First-principles data

Calculations on AgCu₂Pt (space group No. 187) with r²SCAN yield a C13 of 104.3 GPa, a C33 of 257.2 GPa, a C44 of 38.92 GPa, a Voigt-Reuss-Hill Poisson ratio ν_VRH of 0.346, a longitudinal sound velocity v_l (polycrystalline) of 4.342 km s⁻¹ and a transverse sound velocity v_t of the polycrystalline aggregate of 2.105 km s⁻¹.
Calculations on rock-salt SrO (space group Fm-3m) (+1% uniaxial strain along [110]) with GGA-PBEsol yield a lowest ω_opt(Γ) (< 0 if imaginary) of 196.1 1/cm.
With PET-OMAD-S (machine-learned potential), we obtain for Be₂SnPbSb₄ (space group No. 82) a B_0 of 49 GPa.
With r²SCAN, we obtain for SrCa2LiN (space group P4/mmm) a phonon-limited basal-plane resistivity at 300 K of 22.52 μΩ cm, a c-axis electron-phonon resistivity at 300 K of 19.23 μΩ cm, an electron-phonon coupling constant λ of 0.225 and an electron MFP at 300 K of 8.649 nm.
Calculations on AuGeP (space group No. 156) with SOGGA yield a mean density of states in a window of roughly ±0.2 eV centred on E_F of 0.391 states/eV per atom and a Fermi-surface average of v_F of 9.759 10⁵ m/s.
With PET-OMAD-S (machine-learned potential), we obtain for Zn3AgCu2 (space group P4/mmm) an E_form of -0.1 eV per atom.
Calculations on KRbLaYTe₄ (space group No. 10) (-1.6% equibiaxial strain in (001)) with PET-OMat-S (machine-learned potential) (remark: without LO-TO splitting) yield a highest-frequency Γ mode without LO–TO splitting of 163 1/cm.
With SOGGA11, we obtain for Cd₆HgTe₇ (space group No. 160) a volume of 39 Å³ per atom.
With OFR2, we obtain for Y₃TaN₄ (space group No. 65) an E_form of -1.8 eV per atom.
Calculations on Cu₂ZnSnSeSTe₂ (space group No. 8) with MACE-MPA-0 (machine-learned potential) (remark: without LO-TO splitting) yield a highest-frequency Γ mode without LO–TO splitting of 268 1/cm.
Calculations on ScBiSe₃ (space group No. 11) with TASK yield a computed band gap of 1.7 eV.
With r²SCAN, we obtain for AuZn5 (space group P-62m) (-0.5% biaxial strain in the (0001) plane) a volume of 14 Å³ per atom.
Calculations on SrCaAl₄Pt₂Pb₂ (space group No. 38) with N12 yield a volume of 22 Å³ per atom.
Calculations on MgCdSc8Zr2 (space group I4/mmm) (+0.8% biaxial strain in the (110) plane) with PET-OMat-S (machine-learned potential) yield a lowest ω_opt(Γ) (< 0 if imaginary) of 65.54 1/cm.
With DFT-LDA, we obtain for Mg₂Cd₃SSe₄ (space group No. 44) a computed band gap of 1.1 eV.
Calculations on Sn₃S₅Se (space group No. 146) with r2SCAN+rVV10 (remark: without LO-TO splitting) yield a highest-frequency Γ mode without LO–TO splitting of 335 1/cm.